Within r2SCAN, GaIn2N3 (No. 164) (-1.5% uniaxial strain along [0001]) is found to have an energy relative to the unstrained cell of 3.209 meV/atom and a uniaxial stress, positive in tension of -5.703 GPa.
Pt7Ni (Fm-3m) (+1% biaxial strain in the (001) plane) was studied in MEAM (force field), where its energy relative to the unstrained cell equals 2.151 meV/atom and its mean in-plane stress, positive in tension equals 2.300 GPa.
Within r2SCAN, delafossite InCuO2 (No. 166) (+1.2% shear strain between [0001] and [1-100]) is found to have an energy relative to the unstrained cell of 0.116 meV/atom and a shear stress of 0.226 GPa.
W8Hg (I4/mmm) (+3.6% uniaxial strain along [001]) was studied in CHGNet 0.3.0 (machine-learned potential), where its energy relative to the unstrained cell equals 6.710 meV/atom and its uniaxial stress, positive in tension equals 3.689 GPa.
tetragonal scheelite VBiO4 (+1% biaxial strain in the (001) plane) was studied in r2SCAN, where its energy relative to the unstrained cell equals 1.780 meV/atom and its mean in-plane stress, positive in tension equals 2.213 GPa.
Within PET-OMat-S+D3(BJ) (machine-learned potential), CaO (+1% biaxial strain in the (110) plane) is found to have an energy relative to the unstrained cell of 1.999 meV/atom and a mean in-plane stress, positive in tension of 2.305 GPa.
Ra2AsI (No. 166) (-3% uniaxial strain along [11-20], other dimensions held) was studied in r2SCAN, where its energy relative to the unstrained cell equals 5.980 meV/atom and its uniaxial stress, positive in tension equals -1.417 GPa.
Within PBEsol, GaAl3P3Sb (Cm) (-3% uniaxial strain along [010], other dimensions held) is found to have an energy relative to the unstrained cell of 8.781 meV/atom and a uniaxial stress, positive in tension of -4.301 GPa.
Al2ScYN4 (No. 160) (-0.8% biaxial strain in the (10-10) plane) was studied in SevenNet-0 (machine-learned potential), where its energy relative to the unstrained cell equals 0.874 meV/atom and its mean in-plane stress, positive in tension equals -1.679 GPa.
Zn6Au2CuNb3 (No. 65) (-3.6% uniaxial strain along [010]) was studied in PBEsol (remark: doubtful), where its energy relative to the unstrained cell equals 5.346 meV/atom.
NbTaMg4N6 (No. 8) (+2.4% biaxial strain in the (100) plane) was studied in r2SCAN, where its energy relative to the unstrained cell equals 8.756 meV/atom and its mean in-plane stress, positive in tension equals 4.442 GPa.
SnZn2GeP4 (No. 82) (+2.4% shear strain between [100] and [001]) was studied in r2SCAN, where its energy relative to the unstrained cell equals 2.406 meV/atom and its shear stress equals 1.513 GPa.